Calculations on Cr_Hf in monoclinic HfO2 (space group P2_1/c) (charge +2, spin 1, about C1 symmetry, nucleus: O with 3 Hf at 2.05 to 2.14 Å, 5.23 Å from the atom with the most spin) with r²SCAN on HSE06 geometries (remark: a lower, rearranged state exists; in a test radical the isotropic part was over 25% off the all-electron value) yield an isotropic ¹⁷O hyperfine coupling a of -9.34 MHz and an axial ¹⁷O hyperfine coupling b (A∥ = a + 2b) of -9.24 MHz.

With r²SCAN on HSE06 geometries, we obtain for H_i–F_O in low quartz (SiO2) (charge +1, spin 1/2, about C1 symmetry, nucleus: O with 2 Si at 1.61 to 1.62 Å, 2.27 Å from the atom with the most spin) (remark: this charge is never the stable one; in a test radical the isotropic part was over 25% off the all-electron value) an isotropic ¹⁷O hyperfine coupling a of -17.9 MHz and an axial ¹⁷O hyperfine coupling b (A∥ = a + 2b) of -6.20 MHz.